Task: estimate the LAK on r2SCAN geometries result for a Ga atom (bonded to 4 O; 3.51 Å from the defect) at an O vacancy holding one H (charge -1; as H on metal; the missing O was bonded to 2 Ga and 2 Zn; nearest metals Zn at 1.6 Å, Ga at 1.8 Å, Ga at 2.1 Å, Zn at 2.2 Å and Ga at 3.2 Å) in amorphous Ga-Zn oxide (Ga:Zn = 5:1) (remark: such values missed their lab check; a learned potential made the glass; metals trap two of the electrons).
Answer: NQCC C_Q for Ga-71 15.6 MHz

Task: estimate the optB88-vdW//rev-vdW-DF2 result for the reaction Al(C2H5)(acac)* → Al(C2H5)* + acac* on Al/Cu-terminated θ-CuAl2(101) (acac: acetylacetonate) (remark: this method puts whole depositions too far uphill).
Answer: ΔrE for separately adsorbed species 0.90 eV

Task: estimate the r2SCAN+rVV10 result for the band of the Pt-C stretch of CH3 bonded to Pt (mixed with the skeletal bend at C bonded to three C and Pt; skeletal bend at CH bonded to two C, Pt and Ru; one mode per cell) at the reacting site after the step Pt(MeCp)Me3 → C9H15Pt* + H* (Pt(MeCp)Me3 dissociates at a C-H bond of the ring's methyl) on bare Ru(0001) surface (cell area 1.0 nm²) (remark: not checked against measurements; the product may have lower forms).
Answer: per-cell infrared absorption intensity for light polarized normal to the surface 7.9 km/mol

Task: estimate the r2SCAN meta-GGA result for P_i in amorphous Ta40W35Si25 (relaxed from the largest voids, site-averaged) (remark: not checked against measurements; a learned potential made the glass; the glass settled further at some sites).
Answer: E_sol (ref. bulk P) -0.62 eV